With the Boltzmann equation for a metal (on r²SCAN's electron-phonon coupling, with PBEsol's spin-orbit correction), we obtain for orthorhombic hafnium aluminum nitride Hf3AlN in Cmcm a conduction-electron mean free path at room temperature calculated with r2SCAN plus any correction for spin-orbit interaction of 5.1 nm, an electron-phonon resistivity ρe-ph at room temperature of 31.60 μΩ·cm, an electrical resistivity of a square nanowire 8 nm wide at room temperature (r2SCAN, with any SOC correction) of 20.0 μΩ·cm, an electron transport relaxation time τtr at room temperature (Drude model, r2SCAN, incl. any SOC correction) of 10.6 fs, a r2SCAN electrical resistivity anisotropy ratio (max/min, including any SOC correction) of 8.94 and a phonon-limited resistivity at room temperature along the most conductive direction (r2SCAN, with any spin-orbit correction) of 15.20 μΩ·cm.
With r2SCAN, we obtain for rhombohedral Hf3Co8Ga intermetallic in R3m a largest atomic magnetic moment of 1.48 Bohr magnetons, a saturation magnetization of 0.68 T, a magnitude of the spin polarization at the Fermi level of 57 % and an E(lowest non-FM order) − E(FM) of 45 meV per magnetic atom.
With HSE06, we obtain for KCu3Te3 in P21/m a formation enthalpy of -0.38 eV atom⁻¹.
Calculations on monoclinic Li6Hg3Tl intermetallic in P21/m with r2SCAN yield a net spin moment of 0.00 μB per atom.